First-principles data

Q: What does r2SCAN on r2SCAN+rVV10 geometries give for a surface Hf atom (bonded to 4 O, and to O of the adsorbate; 0.7 Å below the adsorbate-free surface's top heavy atom) beside intact adsorbed AlMe2(OiPr) on clean monoclinic HfO₂(001) slab (areal coverage of 0.95 per square nanometer) (remark: the surface is metastable, as it has a lower form; at best metastable, as a reacted form is lower; a bond of the surface opens)?
A: The ground-state Bader charge of Hf is 2.56 e and the Q_Bader of Hf (final state, incl. core-hole charge) is 2.70 e.